r²SCAN gives CaP$_{2}$Zr (#141) a mean surface energy of the equilibrium shape of 0.66 J/m², a share of the equilibrium shape on its main form of face of 57 %, a flatness of the equilibrium shape of 1, an elongation of the equilibrium shape of 1.31, a sphericity of the equilibrium shape of 0.84 and a formation energy of a 5 nm particle of -1.282 eV per atom.
r²SCAN+rVV10 gives Cu$_{7}$Si (#187) a mean surface energy of the equilibrium shape of 1.82 J/m², a share of the equilibrium shape on its main form of face of 35 %, a flatness of the equilibrium shape of 1, an elongation of the equilibrium shape of 1.05, a sphericity of the equilibrium shape of 0.95 and a formation energy of a 5 nm particle of 0.115 eV per atom.
r²SCAN+rVV10 predicts that HfN$_{4}$Sc$_{4}$ (#87) has a mean surface energy of the equilibrium shape of 1.74 J/m², a share of the equilibrium shape on its main form of face of 62 %, a flatness of the equilibrium shape of 1.08, an elongation of the equilibrium shape of 1, a sphericity of the equilibrium shape of 0.84 and a formation energy of a 5 nm particle of -1.765 eV per atom.
r²SCAN predicts that AlB2-type NbB2 (P6/mmm) has a mean surface energy of the equilibrium shape of 1.807 J/m², a share of the equilibrium shape on its main form of face of 100 %, a flatness of the equilibrium shape of 1.04, an elongation of the equilibrium shape of 1, a sphericity of the equilibrium shape of 0.88 and a formation energy of a 5 nm particle of -0.612 eV per atom.
r²SCAN+rVV10 gives CuNb (#129) a mean surface energy of the equilibrium shape of 2.362 J/m², a flatness of the equilibrium shape of 1.01, an elongation of the equilibrium shape of 1, a sphericity of the equilibrium shape of 0.97 and a formation energy of a 5 nm particle of 0.438 eV per atom.
r²SCAN predicts that AlCoFe$_{2}$ (#129) has a mean surface energy of the equilibrium shape of 2.41 J/m², a flatness of the equilibrium shape of 1.02, an elongation of the equilibrium shape of 1, a sphericity of the equilibrium shape of 0.97 and a formation energy of a 5 nm particle of -0.039 eV per atom.
r²SCAN predicts that Lu$_{2}$O$_{5}$Zr (#2) (face: (-1 2 1)) has a mean surface energy of the equilibrium shape of 1.142 J/m², a share of the equilibrium shape on its main form of face of 30 %, a flatness of the equilibrium shape of 1.13, an elongation of the equilibrium shape of 1.12, a sphericity of the equilibrium shape of 0.86 and a formation energy of a 5 nm particle of -3.687 eV per atom.
GGA-PBEsol predicts that Ge$_{2}$TaZr$_{2}$ (#127) has a mean surface energy of the equilibrium shape of 2.139 J/m², a share of the equilibrium shape on its main form of face of 43 %, a flatness of the equilibrium shape of 1.02, an elongation of the equilibrium shape of 1, a sphericity of the equilibrium shape of 0.96 and a formation energy of a 5 nm particle of -0.501 eV per atom.
GGA-PBEsol predicts that MgNi$_{3}$P$_{2}$ (#12) has a mean surface energy of the equilibrium shape of 1.354 J/m², a share of the equilibrium shape on its main form of face of 40 %, a flatness of the equilibrium shape of 1.02, an elongation of the equilibrium shape of 1.05, a sphericity of the equilibrium shape of 0.92 and a formation energy of a 5 nm particle of -0.509 eV per atom.
GGA-PBEsol gives Hg4MnTe4Se (I-4) a mean surface energy of the equilibrium shape of 0.22 J/m², a share of the equilibrium shape on its main form of face of 50 %, a flatness of the equilibrium shape of 1, an elongation of the equilibrium shape of 1.263, a sphericity of the equilibrium shape of 0.90 and a formation energy of a 5 nm particle of -0.047 eV per atom.
r²SCAN predicts that Al$_{2}$PdZr$_{2}$ (#127) has a mean surface energy of the equilibrium shape of 1.888 J/m², a share of the equilibrium shape on its main form of face of 51 %, a flatness of the equilibrium shape of 1, an elongation of the equilibrium shape of 1.06, a sphericity of the equilibrium shape of 0.97 and a formation energy of a 5 nm particle of -0.399 eV per atom.
r²SCAN predicts that C$_{5}$Nb$_{4}$Ta$_{2}$ (#12) has a mean surface energy of the equilibrium shape of 1.99 J/m², a share of the equilibrium shape on its main form of face of 67 %, a flatness of the equilibrium shape of 1.003, an elongation of the equilibrium shape of 1.04, a sphericity of the equilibrium shape of 0.81 and a formation energy of a 5 nm particle of -0.493 eV per atom.